1. HgZn2SSe2 in I-4m2, (100) surface, 4.0 Å film: N12-SX E_vac − E_CBM 3.11 eV
2. Hf2Ni3CuAl2 in P3m1, neutral Al vacancy (next to 6 Ni), 32-atom supercell, elemental reference states: MACE-MPA-0 (machine-learned potential) formation energy E_f 3.16 eV
3. IrPt3 in Pm-3m, (111) surface, thickness t = 13.5 Å: DFT-PBEsol surface formation energy 2.02 J/m2
4. Mo5B2P in Fmmm, Ga substituting for B, 1 in 8: DFT-PBEsol electronic DOS in a window of about ±0.4 eV centered on the Fermi energy 0.656 states/eV per atom
5. CaPdPtGe2 in I-4m2, neutral Ca vacancy, 25-site supercell: DFT-PBEsol electronic DOS in a window of about ±0.4 eV centered on the Fermi energy 0.506 states/eV per atom
6. ordered Zr0.5Ti0.5TaSi4 in Amm2, neutral Si vacancy (next to 4 Si, 2 Ta and 2 Ti), 36-site supercell: DFT-r2SCAN average outward displacement of the defect's nearest neighbors -0.010 angstrom, maximum host-atom displacement 0.156 angstrom
7. VIr2Te6 in C2/m: N12 magnetic moment per atom 0.16 Bohr magnetons per atom
8. CaYIr in F-43m, (110) surface, thickness t = 7.1 Å: TASK ionization energy 2.46 eV
9. ordered CuIn0.25Ga0.25Al0.5S2 in Amm2: revM06 onset energy of strong light absorption (abs. coeff. 10/μm) 4.750 eV, optical reflectivity at a wavelength of 589 nm 15.35 %, n(589 nm) 2.288, imaginary part of the refractive index at 589 nm 0.000, n(193 nm) 2.884, imaginary part of the refractive index at 193 nm 0.575
10. TiSnPtS6 in Cm, ultrathin sheet, 1 ML: r2SCAN+SOC ionization energy 6.44 eV
11. Mg4AuSn in R-3m, neutral native Au interstitial, 24-atom supercell, elemental reference states: SevenNet-l3i5 (machine-learned potential) formation energy E_f -0.67 eV
12. TiRu2Al in P4/mmm, (110) surface, thickness t = 4.3 Å: DFT-r2SCAN mean NN distance 2.526 angstrom, slab thickness between the outermost nuclei 2.191 angstrom, shortest interatomic distance 2.515 angstrom